First-principles data

GGA-PBEsol gives HgPt2Se3 (P-3m1) a density of electronic states g(E) within roughly 0.4 eV on either side of the Fermi level of 0.181 states/eV per atom.
DFT-LDA predicts that Co3NiSi8 (Cmmm) has a density of electronic states g(E) within roughly 0.4 eV on either side of the Fermi level of 0.261 states/eV per atom.
GGA-PBEsol gives a neutral vacant Au site in β-AuTi3 (32-atom cell) a density of electronic states g(E) within roughly 0.4 eV on either side of the Fermi level of 1.179 states/eV per atom.
PBE+D3(BJ) predicts that PtSSe (C2/m) has a density of electronic states g(E) within roughly 0.4 eV on either side of the Fermi level of 0.193 states/eV per atom.
GGA-PBE gives neutral Zr on the Ti site (site 1 of 3) in N6Ti5Zr (C2/m) (24-atom cell) a density of electronic states g(E) within roughly 0.4 eV on either side of the Fermi level of 0.402 states/eV per atom.
GGA-PBE predicts that a neutral vacant Ga site (next to 1 N) in Al2AsGa2N3 (P3m1) (32-atom cell) has a density of electronic states g(E) within roughly 0.4 eV on either side of the Fermi level of 0.100 states/eV per atom.
GGA-PBE predicts that neutral Co on the Ir site in Co2Ir (P-3m1) (27-atom cell) (remark: not the ground state) has a density of electronic states g(E) within roughly 0.4 eV on either side of the Fermi level of 1.304 states/eV per atom, a spin polarization near the Fermi level of -29.88 %, a total spin moment ms of the cell of 32.19 μB and a maximum spin magnetic moment on a single atom of 1.701 μB.
GGA-PBEsol gives a substitutional Bi impurity at the Si site in GeNi4Si (Pmn2_1) (1 in 4) a density of electronic states g(E) within roughly 0.4 eV on either side of the Fermi level of 0.500 states/eV per atom.